1. sapphire (Al2O3), (La(Al) + Cl(O)) complex, charge 0, spin 1/2, about C1 symmetry, nucleus: Al with 6 O at 1.85 to 2.11 Å, 2.95 Å from the atom with the most spin: r2SCAN on HSE06 geometries (remark: this charge is never the stable one) ²⁷Al quadrupolar coupling constant 7.64 MHz, N↑ − N↓ in the atom's Voronoi cell 0.183 electrons
2. wurtzite AlN, (Ti(Al) + Li(Al)) complex, charge -2, spin 1/2, about Cs symmetry, nucleus: Al with 4 N at 1.85 to 1.90 Å, 3.21 Å from the atom with the most spin, mean of 2 alike: r2SCAN on HSE06 geometries ²⁷Al quadrupolar coupling constant -2.87 MHz, N↑ − N↓ in the atom's Voronoi cell 0.005 electrons